First-principles data

crystal & symmetry & case & expt. & theory & remark & result \\
\hline
CuNi(110) surface & P4/mmm, No. 123 & 7.0 Å film & - & PBEsol & - & mean NN distance 2.425 Å; extent of the slab's atomic coordinates along the surface normal 5.352 Å; shortest interatomic distance d_min 2.376 Å \\
Ti₃W₃Sb₂ & R32, No. 155 & neutral vacancy on the Sb sublattice (VSb), 32-atom cell, from the pure elements & - & PBEsol & - & defect formation enthalpy ΔHf 4.60 eV \\
TiCo₂Be & Fm3̄m, No. 225 & W substituting for Ti (WTi), 25% W & - & PBE & doubtful & density of states within about 0.4 eV of the Fermi energy 0.522 states/eV per atom \\
alpha-quartz GeO₂(0001) surface & P3₁21, No. 152 & 5.6 Å film & bulk GeO2 (hexagonal, quartz type, P3121): band gap 6.6 eV & HSE06@PBE & - & computed smallest direct gap 4.069 eV \\
Cd₂SeTe & Pmn2₁, No. 31 & - & - & PBEsol+D3(BJ) & - & computed energy gap 0.50 eV \\
rock-salt NaH & - & - & - & PBEsol & - & computed widest gap in the density of states around EF 3.613 eV; computed gap between the highest occupied and lowest unoccupied levels 3.613 eV \\
Pt₆Ge₂Si & P6̄, No. 174 & - & - & PBEsol & - & heat of formation -0.47 eV atom⁻¹ \\
Ge₅Si₃ & R3m, No. 160 & Sb substituting for Si (SbSi) (site 1 of 3), 1 in 12 & - & PBEsol & - & substitutional energy 0.79 eV \\